Simulation summary

PBEsol on HSE06 geometries run on 4H-SiC (P63mc), interstitial Si, 4H polytype, charge +3, spin 1/2, about C3v symmetry, nucleus: C with 4 Si at 1.82 to 1.90 Å, 4.1 Å from the atom with the most spin, mean of 3 alike (remark: this charge is never the stable one) finished: ¹³C isotropic hyperfine parameter a_iso = 26.6 MHz, b(¹³C) (where A∥ = a + 2b) = 2.34 MHz, site spin magnetisation (Voronoi-cell integration) = 0.024 electrons